DFT (r2SCAN) run on BaHfS3 [I4/mcm, tetragonal] (remark: doubtful: it includes the strain energy of another functional's geometry) finished: ΔEf = -2.15 eV/atom
DFT (PBEsol) run on CsTiOSe [Pmm2, orthorhombic] finished: density of states N(E) averaged over approximately EF ± 0.2 eV = 0.488 states/eV per atom, Fermi velocity averaged over the Fermi surface = 1.893 10⁵ m/s, electron spin polarization in an energy window around EF = 91.37 %, max. atomic spin moment ms = 0.544 μ_B
WC run on RuCo [Pm-3m, cubic] finished: magnetic moment per atom = 0.81 μ_B/atom
PET-MAD-S 1.6 (machine-learned potential) run on MgGeN2 [P3m1, trigonal], -0.8% biaxial strain in the (0001) plane finished: E_strained − E_unstrained = 1.624 meV atom⁻¹, average of the two in-plane principal stresses (tension taken as positive) = -2.760 GPa
GW (G₀W₀@PBEsol) run on AlB3P4 [P-43m], +1.5% uniaxial strain along [111], other dimensions held finished: calculated VBM–CBM gap = 1.46 eV
PET-OMAD-S (machine-learned potential) run on Tl5InBi6 [I4/mmm, tetragonal] finished: ΔEf = 0.03 eV/atom
DFT (PBEsol) run on CuGa5S8 [P-42m, tetragonal] finished: theoretical density = 3.889 g/cc, lattice constant a = 5.193 Å, c = 10.59 Å
DFT (PBE) run on InAlN2 [P3m1], at 4.5 GPa finished: calculated minimum direct band gap = 0.968 eV [measured: Al0.5In0.5N (alloy, wurtzite, P63mc): optical gap = 2.56 eV (film, sputtered on sapphire, degenerate n-type 10^20-10^21 cm-3, Burstein-Moss shifted)]